Simulation summary

formula; case; method; remark; O 1s binding energy shift without final-state effects, relative to the O average in the defect-free film [eV]; defect-induced initial-state shift in the O 1s binding energy of the same atom [eV]
amorphous InGaZnO4 of low density (5.53 g/cm³); "O atom (bonded to 2 In and 1 Zn; 3.02 Å from the defect) at an O vacancy (charge 0; the missing O was bonded to 2 In and 1 Ga; nearest metals In at 1.5 Å, In at 2.0 Å, Ga at 2.9 Å, Ga at 3.2 Å and In at 3.2 Å)"; r2SCAN; "not checked against measurements; a learned potential made the glass; with the core hole its sign may differ"; -0.28; -0.28